In3GaAsSb3(11-20) surface [R3m], 6.7 Å film by HSE06 → calculated band gap 0.69 eV
Mg2NiGa3, (010) thin film, about 8 Å thick (on the ordered crystal's own axes), with In for the outermost Mg by PBEsol → calculated band gap 0.00 eV
WCo [R-3m], (11-20) surface, 5.4 Å film by HSE06 → calculated band gap 0.00 eV
YScCu2O2Te2 [P4mm] by HSE06 → calculated band gap 1.28 eV